[HISS] BaY2O4 (Fd-3m), neutral Ba vacancy, 28-atom cell: calculated widest gap near the Fermi level = 3.140 eV, calculated gap between filled and empty levels = 1.710 eV, net spin moment of the cell = 2 μB, largest spin moment on one atom = 0.511 μB
[r²SCAN] HfZrTa4 (F-43m), neutral Hf-on-Ta antisite, 24-atom cell: density of states within about 0.4 eV of the Fermi level = 1.807 states/eV per atom